Calculated properties

r²SCAN+rVV10 predicts that Si24As7Se69 glass (at.%) (remark: a learned potential made the glass) has a density of 3.559 g/cm³, a Young's modulus of 11.343 GPa, a mean coordination of 2.553, a mean bond length of 2.318 Å and a formation energy of -0.299 eV/atom.